Li<sub>2</sub>B<sub>3</sub>N<sub>3</sub>Br<sub>2</sub> in P321, no. 150 / rev-vdW-DF2 / magnetic moment 0.0 μ_B/atom
CsYP2O7 in P21/c, #14 / HSE06 / calculated E<sub>gap</sub> 6.9 eV
Ag<sub>3</sub>TaTe<sub>4</sub> in P-43m, no. 215 / HSE06 / formation enthalpy -0.3 eV atom⁻¹
YIr<sub>2</sub>Al in R-3m, no. 166 / r²SCAN / ρ<sub>calc</sub> 12.02 g/cm³ / cohesive energy 6.48 eV atom⁻¹ / electronic density of states at the Fermi level N(E<sub>F</sub>) 0.446 per eV per atom
CaRuB in P4/nmm, no. 129 / PBEsol / calculated E<sub>gap</sub> 0.0 eV
FrLaO<sub>2</sub> in P6<sub>3</sub>/mmc, no. 194 / HSE06 / formation enthalpy -2.5 eV atom⁻¹
SnAsBr in P-3m1, no. 164 / r2SCAN+rVV10 / energy relative to competing phases 108 meV atom⁻¹
TiGePo in P4/nmm, no. 129 / r2SCAN+rVV10 / E<sub>exf</sub> per unit area 26.5 meV/Å²
CaRhSi in Pnma, no. 62 / r²SCAN / magnetic moment 0.0 μ_B/atom
YHSe in P6<sub>3</sub>/mmc, no. 194, carriers: holes / a thermal average over PBEsol's bands (fitted to HSE06's) / HSE06 hole conductivity mass m*<sub>cond</sub> 0.270 m_0
Mg<sub>2</sub>In in I4/mmm, no. 139, wavelength: 633, thickness: 10 / PBEsol / ⟨σ<sub>abs</sub>⟩/V over the 400–700 nm band for a small sphere in H₂O 4.7 μm² per μm³ / ⟨σ<sub>abs</sub>⟩/V over the 700–1350 nm band for a small sphere in H₂O 1.3 μm² per μm³ / avg. imaginary dielectric constant from band-to-band transitions (800–2500 nm) 46.0
MoGa<sub>2</sub> in I4/mmm, no. 139 / r²SCAN / mean atomic volume 15 Å³ per atom
BaHgO<sub>2</sub> in P6<sub>3</sub>22, no. 182 / r2SCAN with independent particles and HSE06's gap, where absorption reaches 1 per μm (remark: by direct transitions alone, 0.41 eV above the indirect gap) / photon energy at which the absorption coefficient reaches 1 μm⁻¹ 4.21 eV
BaBiI in P4/nmm, no. 129 / r2SCAN+rVV10 / formation enthalpy -1.5 eV atom⁻¹
HfAu in P4/nmm, no. 129 / PBEsol / electron-phonon resistivity at 300 K along the direction of highest conductivity 13.24 μΩ-cm / ρ<sub>max</sub>/ρ<sub>min</sub> over crystal directions 1.68 / phonon contribution to the electrical resistivity at 77 K (Ziman formula) 2.95 μΩ-cm / temperature coefficient of the phonon-limited resistivity at 300 K 0.35 % per K / τ<sub>Drude</sub>(300 K) 15.8 fs / PBEsol plasma energy 4.49 eV
Tl<sub>4</sub>Te<sub>3</sub> in I-43d, no. 220 / r2SCAN+rVV10 / mean atomic volume 32 Å³ per atom